DFT results

According to DFT-r2SCAN, the BaCaOSb2Sr2 (100) surface (space group I4mm) (9.9 Å film) has a mean distance to the nearest neighbour of 2.766 Å, a distance between the film's outermost nuclei of 8.029 Å and a shortest distance between two atoms of 2.244 Å. According to DFT-r2SCAN, the (010) facet of palladium gallium germanide (Pd8Ga2Ge) (space group Immm) (10.5 Å film) has a mean distance to the nearest neighbour of 2.518 Å, a distance between the film's outermost nuclei of 10.89 Å and a shortest distance between two atoms of 2.424 Å. At the DFT-r2SCAN level, the (10-10) facet of yttrium zirconium nitride (Y2ZrN3) (space group P-3m1) (8.7 Å film) shows a mean distance to the nearest neighbour of 2.227 Å, a distance between the film's outermost nuclei of 7.564 Å and a shortest distance between two atoms of 2.041 Å. At the DFT-r2SCAN level, the intermetallic Ba2Sr6Au (111) surface (space group Fm-3m) (14.1 Å film) shows a mean distance to the nearest neighbour of 3.346 Å, a distance between the film's outermost nuclei of 10.64 Å and a shortest distance between two atoms of 3.058 Å.